Relaxed structures from a DFT study of these cases:
- an O vacancy with added H near the interface of monoclinic HfO2(001) on amorphous SiO2
- an O vacancy near the interface of monoclinic HfO2(001) on amorphous SiO2

They can include metastable forms and reference structures, such as a clean host or a free molecule. Learned potentials proposed many of the starting structures, and made any amorphous part.

A periodic cell (HHf50O177Si39, charge -1), relaxed in r2SCAN:
267
Lattice="11.4649 0 0 0.1224 11.5557 0 0 0 26.6217" pbc="T T T"
O 0.521 4.079 0.039
O 10.479 1.833 0.094
O 2.866 8.642 0.081
O 7.921 8.837 0.096
O 3.439 11.316 0.088
O 1.162 6.729 0.185
O 6.139 4.162 0.29
O 2.759 2.293 0.496
O 9.628 5.294 0.512
O 0.572 9.307 0.5
O 7.442 0.26 0.593
O 5.436 7.026 0.731
Hf 5.669 11.405 0.678
Hf 3.53 6.778 0.936
Hf 9.977 9.016 0.968
Hf 0.764 2.227 1.218
Hf 7.745 4.491 1.233
Hf 9.105 0.789 1.398
Hf 4.713 3.189 1.381
Hf 0.118 5.58 1.574
Hf 2.39 10.091 1.555
O 3.598 4.897 1.733
Hf 6.8 7.995 1.67
O 1.179 0.311 1.771
O 8.302 2.69 1.804
O 5.838 9.741 1.883
O 10.62 7.356 1.988
O 5.455 1.437 2.351
O 7.724 6.17 2.437
O 10.113 10.69 2.386
O 0.894 3.77 2.526
O 3.272 8.349 2.565
O 10.798 1.74 2.733
O 8.597 8.672 2.7
O 6.28 4.012 2.811
O 1.659 6.27 2.81
O 3.833 10.959 2.788
O 3.524 2.849 3.212
O 10.298 5.108 3.201
O 8.112 0.556 3.261
O 1.22 9.73 3.263
O 5.865 7.584 3.477
Hf 0.193 0.001 3.659
Hf 7.128 2.295 3.692
Hf 2.604 4.619 3.693
Hf 9.479 6.974 3.699
Hf 4.82 9.355 3.76
Hf 3.957 1.055 4.032
Hf 10.843 3.354 4.147
Hf 1.76 7.932 4.139
Hf 8.648 10.306 4.097
Hf 6.299 5.691 4.162
O 1.92 0.778 4.405
O 8.841 3.01 4.518
O 4.304 5.385 4.461
O 6.637 10.03 4.459
O 11.214 7.537 4.569
O 5.85 1.323 5.037
O 10.529 10.555 5.042
O 1.289 3.641 5.073
O 8.201 5.938 5.08
O 3.636 8.252 5.168
O 11.137 1.473 5.342
O 8.936 8.404 5.328
O 6.589 3.79 5.378
O 2.058 6.085 5.404
O 4.362 10.727 5.362
O 3.575 2.059 5.881
O 10.476 4.418 5.914
O 1.351 8.989 5.914
O 8.258 11.336 5.904
O 5.935 6.608 6.017
Hf 1.579 1.726 6.285
Hf 10.83 8.639 6.338
Hf 6.26 10.97 6.313
Hf 8.466 4.048 6.353
Hf 3.918 6.362 6.383
Hf 9.871 0.43 6.741
Hf 5.298 2.758 6.727
Hf 0.746 5.071 6.765
Hf 7.69 7.362 6.758
Hf 3.093 9.635 6.786
O 4.348 4.543 7.134
O 6.717 9.152 7.102
O 2.152 11.45 7.058
O 9.002 2.271 7.193
O 11.366 6.9 7.266
O 10.871 10.285 7.648
O 6.182 1.048 7.69
O 1.634 3.358 7.658
O 8.604 5.686 7.703
O 4.005 7.935 7.798
O 0.089 1.279 7.964
O 7.001 3.601 7.977
O 2.414 5.914 8.037
O 9.332 8.209 7.952
O 4.769 10.519 7.958
O 8.771 0.086 8.504
O 4.223 2.426 8.509
O 11.111 4.68 8.549
O 1.995 9.275 8.538
O 6.632 7.027 8.599
Hf 3.194 4.194 8.943
Hf 1.12 11.129 8.909
Hf 7.856 1.867 8.966
Hf 5.683 8.822 8.964
Hf 10.262 6.539 9.055
Hf 4.691 0.61 9.334
Hf 0.04 2.884 9.365
Hf 7.197 5.251 9.387
Hf 9.421 9.817 9.356
Hf 2.513 7.5 9.548
O 2.704 0.273 9.724
O 5.132 4.643 9.818
O 7.422 9.485 9.765
O 9.56 2.399 9.956
H 5.422 3.736 10.003
O 0.606 6.83 10.065
O 1.881 3.26 10.239
O 11.29 10.219 10.207
O 8.989 5.355 10.317
O 6.529 0.865 10.362
O 4.492 7.755 10.447
O 9.881 8.022 10.504
O 5.15 10.246 10.533
O 0.478 1.063 10.587
O 7.251 3.325 10.572
O 2.972 5.592 10.644
O 4.246 1.8 11.016
O 2.077 8.811 11.121
O 8.996 11.004 11.085
O 11.114 3.944 11.196
Hf 2.325 1.293 11.601
Hf 9.079 3.684 11.617
Hf 5.116 6.02 11.62
Hf 7.119 10.432 11.627
Hf 11.527 8.256 11.739
Hf 10.633 0.034 11.836
Hf 1.367 4.755 11.84
Hf 3.841 9.473 11.938
Hf 5.975 2.113 12.045
O 3.063 11.183 12.348
O 4.964 3.976 12.523
O 7.817 8.829 12.478
O 1.435 6.839 12.589
O 2.453 3.133 12.73
O 11.001 9.871 12.703
O 9.671 1.712 12.829
O 7.319 0.565 12.923
Hf 8.131 7.008 12.982
O 7.574 3.022 13.105
O 6.284 6.422 13.108
O 3.853 7.814 13.125
O 5.538 10.277 13.108
O 0.741 0.695 13.159
O 9.199 5.032 13.195
O 10.426 7.115 13.275
O 4.897 1.296 13.532
Si 3.684 3.849 13.527
O 0.371 4.748 13.56
Si 8.281 1.663 13.677
O 3.141 5.377 13.655
Si 2.639 6.923 13.671
Si 10.557 5.597 13.962
Si 5.239 11.413 14.247
O 1.561 9.822 14.293
Si 0.874 11.328 14.477
O 3.899 3.25 14.969
O 2.12 7.385 15.135
O 4.007 10.815 15.098
O 10.819 11.132 15.062
O 8.205 1.623 15.303
O 6.208 0.055 15.431
O 10.448 5.384 15.573
Si 1.515 8.815 15.583
O 1.643 0.412 15.692
Si 8.32 7.722 15.7
O 8.895 9.297 15.68
O 11.432 8.735 16.011
Si 10.32 9.929 16.049
Si 6.89 1.26 16.237
Si 2.97 11.042 16.292
O 5.955 2.591 16.437
Si 4.564 3.432 16.416
O 6.83 7.785 16.367
O 4.706 5.029 16.655
O 2.39 9.575 16.728
O 9.146 7.022 16.994
Si 10.322 5.929 17.093
O 3.473 2.878 17.468
O 10.302 10.562 17.526
O 3.501 0.236 17.559
O 0.263 6.593 17.56
O 4.627 7.595 17.592
O 7.225 0.704 17.724
Si 6.132 8.228 17.732
Si 4.253 6.032 17.851
O 6.328 9.818 17.88
O 2.688 5.918 18.17
O 10.063 4.777 18.259
Si 3.096 1.591 18.353
O 1.523 1.538 18.706
Si 7.044 10.999 18.72
Si 1.287 6.397 18.785
O 5.102 5.508 19.128
O 6.7 7.604 19.137
Si 10.084 10.622 19.108
O 8.48 10.611 19.396
O 10.697 0.4 19.647
O 1.464 7.77 19.608
O 4.012 1.687 19.67
Si 10.768 4.432 19.708
O 0.683 5.277 19.784
O 10.818 9.37 19.845
Si 0.418 1.465 19.895
O 11.135 2.885 19.942
O 5.958 11.309 19.882
Si 6.185 6.335 19.985
O 7.433 5.388 20.325
Si 0.796 8.951 20.461
O 1.848 10.195 20.458
Si 4.86 0.757 20.676
O 9.841 4.825 20.983
O 1.236 1.062 21.263
O 5.437 6.741 21.381
O 5.904 1.689 21.476
O 3.719 0.009 21.594
Si 8.363 4.988 21.579
Si 2.232 11.278 21.617
O 5.221 4.143 21.966
O 0.591 8.506 22.015
O 7.767 3.584 22.196
Si 6.266 2.97 22.368
Si 5.025 5.659 22.512
O 8.309 6.193 22.689
O 1.737 10.621 23.04
O 3.538 5.803 23.07
Si 0.758 9.34 23.392
O 5.995 5.823 23.798
O 6.045 2.435 23.89
O 10.776 9.811 23.92
Si 7.381 6.599 23.975
O 7.088 8.159 24.243
O 10.111 0.693 24.317
O 1.695 4.681 24.345
O 11.233 2.973 24.405
Si 3.211 5.17 24.537
O 8.273 10.392 24.476
O 3.511 1.418 24.58
O 1.327 8.4 24.579
O 10.69 5.489 24.742
Si 9.8 10.752 24.784
Si 4.791 2.417 24.889
O 4.133 3.881 24.903
Si 0.321 4.352 25.053
Si 11.079 1.6 25.196
O 8.122 6.017 25.3
Si 7.257 9.408 25.283
O 1.109 1.044 25.656
O 3.445 6.22 25.684
O 5.928 10.201 25.7
Si 9.668 6.208 25.764
Si 2.742 1.08 25.972
O 10.12 7.72 25.986
Si 1.367 8.216 26.181
O 5.199 1.828 26.362
O 9.965 10.753 26.401

A periodic cell (HHf50O177Si39, charge -1), relaxed in r2SCAN:
267
Lattice="11.4649 0 0 0.1224 11.5557 0 0 0 26.6217" pbc="T T T"
O 0.529 4.062 0.038
O 10.492 1.815 0.088
O 2.886 8.63 0.073
O 7.939 8.831 0.097
O 3.452 11.301 0.083
O 1.186 6.712 0.195
O 6.145 4.151 0.28
O 2.77 2.279 0.488
O 9.641 5.28 0.516
O 0.589 9.288 0.495
O 7.455 0.244 0.587
O 5.47 7.017 0.701
Hf 5.68 11.394 0.676
Hf 3.567 6.771 0.923
Hf 9.994 9 0.969
Hf 0.775 2.209 1.215
Hf 7.752 4.479 1.224
Hf 9.117 0.773 1.393
Hf 4.72 3.179 1.373
Hf 0.134 5.564 1.578
Hf 2.4 10.073 1.551
O 3.613 4.897 1.732
Hf 6.818 7.983 1.668
O 1.189 0.291 1.764
O 8.308 2.675 1.791
O 5.848 9.724 1.875
O 10.644 7.346 1.997
O 5.463 1.424 2.338
O 7.734 6.154 2.432
O 10.124 10.673 2.382
O 0.908 3.752 2.523
O 3.278 8.325 2.555
O 10.81 1.724 2.728
O 8.612 8.651 2.701
O 6.287 3.998 2.799
O 1.655 6.243 2.842
O 3.842 10.94 2.777
O 3.532 2.835 3.196
O 10.308 5.091 3.194
O 8.123 0.54 3.253
O 1.23 9.708 3.263
O 5.861 7.561 3.458
Hf 7.141 2.281 3.677
Hf 2.618 4.601 3.701
Hf 9.495 6.955 3.702
Hf 0.327 11.541 3.659
Hf 4.825 9.337 3.752
Hf 3.96 1.04 4.018
Hf 10.866 3.343 4.142
Hf 1.765 7.912 4.145
Hf 8.662 10.29 4.094
Hf 6.308 5.674 4.155
O 1.928 0.766 4.393
O 6.646 10.007 4.446
O 8.86 2.998 4.498
O 4.315 5.357 4.473
O 11.226 7.493 4.6
O 5.855 1.307 5.016
O 10.541 10.542 5.041
O 1.307 3.627 5.07
O 8.21 5.925 5.072
O 3.639 8.239 5.159
O 11.147 1.462 5.34
O 8.954 8.39 5.333
O 4.366 10.71 5.35
O 6.606 3.771 5.359
O 2.076 6.07 5.447
O 3.581 2.051 5.863
O 10.498 4.42 5.904
O 1.353 8.973 5.917
O 8.264 11.323 5.891
O 5.942 6.605 5.999
Hf 1.585 1.721 6.287
Hf 8.491 4.024 6.329
Hf 6.265 10.961 6.294
Hf 3.935 6.344 6.399
Hf 10.842 8.601 6.361
Hf 9.88 0.408 6.733
Hf 5.306 2.737 6.701
Hf 0.771 5.04 6.801
Hf 7.695 7.352 6.752
Hf 3.095 9.62 6.775
O 2.157 11.434 7.047
O 4.396 4.535 7.15
O 6.726 9.149 7.089
O 9.006 2.248 7.172
O 11.418 6.9 7.35
O 10.864 10.254 7.647
O 6.184 1.034 7.664
O 1.611 3.326 7.657
O 8.572 5.646 7.696
O 4 7.931 7.78
O 7.009 3.569 7.944
O 4.768 10.513 7.943
O 0.084 1.248 7.961
O 9.326 8.168 7.964
O 2.462 5.867 8.117
O 8.764 0.066 8.493
O 4.231 2.416 8.476
O 11.063 4.656 8.529
O 1.987 9.25 8.545
O 6.632 7.032 8.57
Hf 5.685 8.827 8.936
Hf 1.131 11.124 8.902
Hf 7.864 1.852 8.955
Hf 3.393 4.211 9.042
Hf 10.241 6.496 9.088
Hf 4.685 0.615 9.311
Hf 0.082 2.883 9.337
Hf 7.108 5.19 9.299
Hf 9.425 9.807 9.352
Hf 2.503 7.479 9.553
O 2.7 0.277 9.71
O 7.422 9.462 9.772
O 9.565 2.38 9.933
O 5.148 4.888 9.853
O 1.897 3.362 10.221
O 0.611 6.627 10.224
O 11.278 10.284 10.2
O 6.517 0.876 10.331
O 8.899 5.378 10.317
O 4.458 7.802 10.405
O 9.968 8.038 10.483
O 5.151 10.262 10.519
O 0.497 1.113 10.593
O 7.264 3.343 10.555
O 2.997 5.666 10.793
H 6.695 6.339 10.868
O 4.215 1.826 10.971
O 11.078 3.953 11.146
O 2.04 8.789 11.125
O 8.988 10.988 11.09
Hf 2.322 1.333 11.604
Hf 9.073 3.681 11.578
Hf 4.986 6.04 11.649
Hf 7.113 10.429 11.624
Hf 10.63 0.061 11.819
Hf 1.285 4.865 11.751
Hf 11.532 8.262 11.804
Hf 3.835 9.495 11.897
Hf 5.952 2.183 11.961
O 3.035 11.188 12.313
O 4.918 3.979 12.508
O 7.767 8.794 12.483
O 2.402 3.175 12.712
O 1.417 6.904 12.721
O 10.993 9.896 12.708
O 9.646 1.719 12.806
O 7.287 0.581 12.89
O 3.914 7.741 13.011
O 7.553 3.042 13.068
O 6.328 6.291 13.095
Hf 8.117 7.017 13.126
O 5.506 10.287 13.092
O 0.726 0.707 13.158
O 9.18 5.042 13.184
O 10.392 7.125 13.322
O 4.875 1.332 13.467
Si 3.639 3.845 13.516
O 0.359 4.76 13.518
Si 8.246 1.68 13.639
O 3.225 5.416 13.667
Si 2.688 6.942 13.702
Si 10.544 5.581 13.957
Si 5.221 11.462 14.201
O 1.579 9.841 14.297
Si 0.874 11.344 14.476
O 3.843 3.248 14.968
O 3.99 10.88 15.067
O 10.831 11.121 15.08
O 2.277 7.459 15.179
O 8.185 1.653 15.269
O 6.189 0.092 15.391
O 10.435 5.345 15.568
Si 1.575 8.854 15.603
O 1.633 0.454 15.687
Si 8.351 7.73 15.783
O 8.937 9.292 15.759
O 11.492 8.73 16.029
Si 10.374 9.923 16.085
Si 6.872 1.293 16.202
Si 2.981 11.112 16.282
O 5.933 2.62 16.409
Si 4.541 3.461 16.397
O 6.86 7.772 16.431
O 4.692 5.062 16.619
O 2.42 9.646 16.745
O 9.191 6.997 17.033
Si 10.353 5.885 17.093
O 3.531 0.308 17.536
O 3.475 2.938 17.494
O 0.312 6.531 17.523
O 4.632 7.618 17.604
O 10.383 10.566 17.556
O 7.217 0.733 17.688
Si 4.277 6.047 17.843
Si 6.131 8.256 17.766
O 6.332 9.847 17.861
O 2.726 5.923 18.215
O 10.094 4.748 18.271
Si 3.111 1.638 18.365
O 1.54 1.553 18.724
Si 7.051 11.033 18.693
Si 1.305 6.396 18.783
O 5.166 5.512 19.088
Si 10.102 10.646 19.128
O 6.69 7.659 19.184
O 8.491 10.649 19.363
O 1.438 7.794 19.568
O 10.709 0.424 19.672
O 4.025 1.714 19.684
Si 10.792 4.435 19.731
O 0.696 5.297 19.802
Si 0.444 1.474 19.921
O 10.804 9.393 19.893
O 5.969 11.333 19.859
O 11.174 2.897 19.988
Si 6.201 6.352 19.991
O 7.46 5.422 20.334
Si 0.796 8.956 20.464
O 1.854 10.195 20.458
Si 4.874 0.766 20.673
O 9.857 4.835 20.995
O 1.262 1.057 21.282
O 5.423 6.73 21.376
O 5.926 1.681 21.482
O 3.741 0 21.583
Si 8.379 4.998 21.588
Si 2.254 11.267 21.623
O 5.231 4.133 21.956
O 0.621 8.486 22.014
O 7.779 3.59 22.19
Si 6.281 2.968 22.367
Si 5.028 5.645 22.508
O 8.325 6.193 22.708
O 1.766 10.599 23.042
O 3.541 5.784 23.064
Si 0.783 9.319 23.392
O 6.003 5.809 23.791
O 6.06 2.438 23.891
O 10.801 9.794 23.916
Si 7.386 6.587 23.988
O 10.127 0.674 24.31
O 1.698 4.674 24.344
O 7.09 8.145 24.253
O 11.245 2.956 24.4
Si 3.215 5.156 24.533
O 8.294 10.369 24.469
O 3.526 1.402 24.573
O 1.344 8.373 24.578
O 10.69 5.468 24.741
Si 9.82 10.731 24.779
Si 4.802 2.405 24.885
O 4.135 3.866 24.899
Si 0.325 4.335 25.053
Si 11.093 1.581 25.191
O 8.124 6.002 25.314
Si 7.271 9.399 25.285
O 1.123 1.025 25.647
O 3.459 6.21 25.674
O 5.944 10.195 25.694
Si 9.675 6.191 25.768
Si 2.755 1.064 25.965
O 10.133 7.7 25.988
Si 1.387 8.195 26.181
O 5.211 1.817 26.356
O 9.984 10.735 26.396

A periodic cell (HHf50O177Si39, charge +2, net moment 1 μB), relaxed in r2SCAN:
267
Lattice="11.4649 0 0 0.1224 11.5557 0 0 0 26.6217" pbc="T T T"
O 0.526 4.085 0.041
O 10.48 1.841 0.092
O 2.876 8.65 0.073
O 7.934 8.852 0.111
O 3.439 11.327 0.088
O 1.172 6.74 0.201
O 6.126 4.17 0.299
O 2.772 2.301 0.507
O 9.642 5.299 0.54
O 0.584 9.316 0.497
O 7.442 0.265 0.611
O 5.467 7.025 0.731
Hf 5.671 11.408 0.659
Hf 3.557 6.792 0.914
Hf 9.992 9.025 0.959
Hf 0.771 2.243 1.202
Hf 7.742 4.504 1.224
Hf 9.114 0.796 1.383
Hf 4.704 3.198 1.37
Hf 2.395 10.103 1.53
Hf 0.127 5.592 1.566
Hf 6.82 8.005 1.665
O 1.179 0.32 1.772
O 8.291 2.699 1.806
O 3.6 4.919 1.754
O 5.849 9.744 1.895
O 10.628 7.365 2.005
O 5.462 1.463 2.369
O 10.12 10.704 2.398
O 0.904 3.782 2.536
O 7.741 6.176 2.461
O 3.278 8.363 2.559
O 10.804 1.759 2.735
O 8.607 8.681 2.727
O 6.286 4.039 2.821
O 1.652 6.281 2.835
O 3.839 10.974 2.782
O 3.523 2.859 3.224
O 10.319 5.125 3.235
O 8.123 0.563 3.279
O 1.231 9.741 3.264
O 5.869 7.584 3.485
Hf 0.202 0.007 3.632
Hf 7.128 2.301 3.665
Hf 2.615 4.63 3.678
Hf 9.489 6.977 3.694
Hf 4.824 9.357 3.732
Hf 3.964 1.063 4.011
Hf 10.85 3.363 4.131
Hf 1.762 7.944 4.109
Hf 8.656 10.313 4.082
Hf 6.311 5.702 4.155
O 1.925 0.792 4.414
O 8.844 3.043 4.507
O 4.315 5.394 4.489
O 6.647 10.023 4.477
O 11.217 7.569 4.57
O 5.853 1.319 5.042
O 1.296 3.642 5.101
O 8.21 5.933 5.122
O 10.535 10.552 5.05
O 3.634 8.253 5.159
O 11.133 1.472 5.34
O 6.586 3.79 5.389
O 2.054 6.084 5.426
O 8.937 8.392 5.385
O 4.363 10.729 5.354
O 3.581 2.066 5.902
O 1.354 8.994 5.92
O 8.271 11.32 5.931
O 10.49 4.393 5.962
O 5.95 6.624 6.053
Hf 1.582 1.744 6.265
Hf 8.475 4.065 6.318
Hf 10.845 8.641 6.32
Hf 6.273 10.973 6.285
Hf 3.924 6.369 6.363
Hf 9.898 0.424 6.691
Hf 5.3 2.76 6.696
Hf 3.098 9.664 6.728
Hf 0.774 5.06 6.758
Hf 7.694 7.356 6.776
O 8.959 2.243 7.144
O 2.134 11.46 7.057
O 4.366 4.553 7.161
O 11.314 6.863 7.233
O 6.741 9.15 7.152
O 6.202 1.07 7.675
O 1.646 3.367 7.722
O 10.864 10.295 7.654
O 8.568 5.661 7.783
O 3.999 7.972 7.775
O 4.778 10.531 7.941
O 0.087 1.303 7.955
O 7.002 3.643 7.997
O 2.433 5.933 8.057
O 9.35 8.202 8.052
O 8.79 0.075 8.542
O 4.256 2.441 8.541
O 1.991 9.305 8.513
O 11.132 4.708 8.626
O 6.638 7.026 8.693
Hf 7.897 1.879 8.876
Hf 5.65 8.808 8.935
Hf 1.077 11.12 8.865
Hf 3.309 4.22 8.971
Hf 10.258 6.516 9.011
Hf 4.679 0.614 9.272
Hf 9.371 9.841 9.346
Hf 0.166 2.895 9.36
Hf 7.071 5.197 9.392
Hf 2.482 7.565 9.434
O 2.701 0.244 9.689
O 7.396 9.448 9.84
O 9.626 2.445 9.875
O 5.091 4.898 9.896
O 0.509 7.136 9.936
O 11.234 10.124 10.214
O 6.592 0.803 10.283
O 2.011 3.177 10.321
O 4.401 7.74 10.402
O 0.453 0.991 10.544
O 7.334 3.296 10.539
O 8.915 5.448 10.459
O 5.128 10.242 10.514
O 2.802 5.607 10.657
O 9.67 7.925 10.756
O 4.326 1.642 11.071
O 2.101 8.877 11.123
O 8.952 10.917 11.187
O 11.234 3.884 11.265
Hf 2.316 1.203 11.533
Hf 7.019 10.572 11.535
Hf 9.227 3.569 11.59
Hf 4.673 5.944 11.645
O 6.686 6.219 11.615
Hf 0.15 8.291 11.726
Hf 6.119 2.235 11.808
Hf 10.754 11.54 11.834
Hf 3.845 9.469 11.909
Hf 1.559 4.577 12.043
Hf 8.57 6.866 12.122
O 3.114 11.178 12.401
O 5.001 3.854 12.542
O 1.435 6.922 12.622
O 11.009 9.852 12.732
O 9.639 1.683 12.791
O 7.214 0.708 12.873
O 2.536 2.879 12.856
O 4 7.726 13.023
O 0.722 0.646 13.113
O 7.625 3.108 13.067
O 9.302 5.024 13.05
O 5.572 10.447 13.092
O 10.431 7.115 13.221
O 3.259 5.411 13.281
O 4.785 1.556 13.618
Si 3.99 3.054 13.574
Si 2.704 6.904 13.624
Si 8.252 1.731 13.666
O 0.436 4.79 13.653
Si 10.57 5.607 13.945
Si 5.086 0.003 14.245
O 1.627 9.813 14.26
O 7.949 6.95 14.395
H 7.273 6.274 14.546
Si 0.895 11.3 14.451
O 3.849 3.485 15.076
O 2.317 7.413 15.112
O 4.01 10.926 15.084
O 10.855 11.073 15.071
O 8.223 1.697 15.283
O 6.192 0.242 15.383
O 9.015 9.118 15.387
O 10.301 5.386 15.524
O 1.635 0.45 15.643
Si 1.63 8.817 15.562
Si 8.267 7.767 15.846
O 11.538 8.669 15.961
Si 10.374 9.808 15.973
Si 6.902 1.401 16.247
Si 2.973 11.136 16.299
O 6.007 2.761 16.387
O 6.8 7.908 16.44
Si 4.61 3.601 16.489
O 4.801 5.192 16.713
O 2.442 9.641 16.707
O 9.102 6.986 16.988
Si 10.282 5.863 17.079
O 3.499 0.379 17.526
O 0.228 6.52 17.492
O 10.091 10.293 17.461
O 3.57 3.025 17.563
O 4.593 7.729 17.637
O 7.195 0.82 17.72
Si 6.081 8.362 17.821
Si 4.241 6.158 17.908
O 6.329 9.944 17.861
O 2.669 5.987 18.123
O 9.994 4.733 18.228
Si 3.109 1.716 18.38
O 1.525 1.695 18.652
Si 1.238 6.36 18.75
Si 7.024 11.119 18.741
Si 10.042 10.591 19.047
O 5.056 5.657 19.205
O 6.671 7.731 19.198
O 10.762 0.37 19.345
O 8.458 10.726 19.399
O 1.327 7.727 19.581
O 3.974 1.743 19.721
Si 10.719 4.388 19.687
O 0.668 5.181 19.692
Si 0.392 1.465 19.797
O 11.018 2.83 19.923
O 10.748 9.384 19.864
O 5.921 11.386 19.88
Si 6.178 6.443 20.057
O 7.434 5.488 20.328
O 1.816 10.13 20.432
Si 0.725 8.922 20.465
Si 4.808 0.791 20.717
O 9.826 4.856 20.952
O 1.165 1.003 21.164
O 5.843 1.702 21.539
O 5.464 6.821 21.467
Si 8.354 5.015 21.574
Si 2.176 11.243 21.574
O 3.781 11.553 21.571
O 5.236 4.194 21.961
O 0.532 8.479 22.017
O 7.762 3.592 22.141
Si 6.259 3.005 22.376
Si 5.033 5.694 22.55
O 8.311 6.177 22.727
O 1.676 10.615 23.005
O 3.537 5.816 23.081
Si 0.722 9.324 23.386
O 5.991 5.821 23.849
O 6.067 2.502 23.914
O 10.749 9.787 23.944
Si 7.383 6.589 24.01
O 10.127 0.689 24.314
O 1.688 4.696 24.345
O 7.109 8.155 24.264
O 11.229 2.981 24.401
Si 3.204 5.174 24.538
O 8.261 10.417 24.495
O 3.531 1.427 24.579
O 1.323 8.398 24.573
O 10.682 5.493 24.754
Si 9.794 10.759 24.789
Si 4.803 2.436 24.895
O 4.116 3.887 24.936
Si 0.316 4.358 25.049
Si 11.082 1.608 25.19
O 8.115 6.013 25.348
Si 7.263 9.41 25.288
O 1.118 1.073 25.67
O 3.445 6.229 25.685
O 5.926 10.189 25.717
Si 9.669 6.207 25.782
Si 2.753 1.096 25.965
O 10.127 7.718 26.008
Si 1.375 8.219 26.171
O 5.207 1.831 26.37
O 9.963 10.769 26.413
